[PBEsol on r2SCAN geometries] ZrN [Fm-3m, No. 225], Pd diffusion by exchange with a vacancy, substituting for N, as a complex with a vacant N site (remark: the same calculation in r2SCAN missed its lab check): extrinsic diffusion activation energy (fixed vacancy concentration) = 3.37 eV
[PBEsol on r2SCAN geometries] NbN [P-6m2, No. 187], Li diffusion by exchange with a vacancy, substituting for Nb, as a complex with a vacant Nb site (remark: the same calculation in r2SCAN missed its lab check): extrinsic diffusion activation energy (fixed vacancy concentration) = 1.71 eV
[RPBE on r2SCAN geometries] Mo3Si [Pm-3n], Be migration by the vacancy mechanism, on Mo's site, paired with a vacancy of Mo (remark: the same calculation in r2SCAN missed its lab check; an upper bound): extrinsic diffusion activation energy (fixed vacancy concentration) = 1.27 eV
[optB86b-vdW on r2SCAN geometries] Ru2Al3 [I4/mmm, No. 139], Hf diffusion by exchange with a vacancy, starting from Hf_Ru + V_Ru, lowest-energy pair with Hf moved to the Al site (remark: the same calculation in r2SCAN missed its lab check; an upper bound): extrinsic diffusion activation energy (fixed vacancy concentration) = 2.76 eV
[RPBE on r2SCAN geometries] CuAl2 [I4/mcm, No. 140], K diffusion by exchange with a vacancy, substituting for Al, as a complex with a vacant Al site (remark: the same calculation in r2SCAN missed its lab check): extrinsic diffusion activation energy (fixed vacancy concentration) = 0.41 eV
[PBEsol on r2SCAN geometries] Ti3SiC2 [P63/mmc], Ta migration by the vacancy mechanism, starting from Ta on Si's site and a vacancy of Si, whose lowest pair has Ta moved to Ti's site (remark: the same calculation in r2SCAN missed its lab check): extrinsic diffusion activation energy (fixed vacancy concentration) = 1.03 eV
[RPBE on r2SCAN geometries] IrSi [Pnma], Ag migration by the vacancy mechanism, on Si's site, paired with a vacancy of Si, axes b < a < c (remark: the same calculation in r2SCAN missed its lab check): extrinsic diffusion activation energy (fixed vacancy concentration) = 0.52 eV
[PBEsol on r2SCAN geometries] RuAl [Pm-3m], Cd migration by the vacancy mechanism, on Ru's site, paired with a vacancy of Ru (remark: the same calculation in r2SCAN missed its lab check; an upper bound): extrinsic diffusion activation energy (fixed vacancy concentration) = 2.29 eV
[PBEsol on r2SCAN geometries] ZrB2 [P6/mmm], Cd migration by the vacancy mechanism, on Zr's site, paired with a vacancy of Zr (remark: the same calculation in r2SCAN missed its lab check; may not be converged with the cell's size): extrinsic diffusion activation energy (fixed vacancy concentration) = 5.19 eV
[DFT (r2SCAN)] MoN [Pnma, No. 62], In diffusion by exchange with a vacancy, on the Mo site, paired with a V_Mo, axes b < c < a (remark: this method missed its lab check; the perfect host can distort, which makes this less sure; a structure wasn't relaxed in its final electronic state): extrinsic diffusion activation energy (fixed vacancy concentration) = 2.25 eV
[DFT (r2SCAN)] Mo2C [Pbcn, No. 60], vanadium diffusion by exchange with a vacancy, substituting for Mo, with an Mo vacancy partner, cell setting a < c < b (remark: this method missed its lab check; a structure wasn't relaxed in its final electronic state): extrinsic diffusion activation energy (fixed vacancy concentration) = 2.52 eV
[optB86b-vdW on r2SCAN geometries] NiSi [Pnma, No. 62], Hf diffusion by exchange with a vacancy, Ni sublattice, paired with V_Ni, lattice parameters b < a < c (remark: the same calculation in r2SCAN missed its lab check; an upper bound): extrinsic diffusion activation energy (fixed vacancy concentration) = 1.40 eV